Formula	Symmetry	Case	Theory	Remark	Result
tetragonal YLa2O2	I4/mmm	-	GGA-PBEsol	-	V/N 28 Å3/atom
orthorhombic SnWO4	Pnna	+4.5% shear strain between [001] and [100]	GGA-PBEsol	-	electron effective mass 1.11 m_0
rhombohedral GaCo3Mg2	R-3m	-	HSE	doubtful	bulk elastic modulus 91 GPa
orthorhombic Sn2PdLa	Cmcm	-	r2SCAN+SOC	-	V/N 25 Å3/atom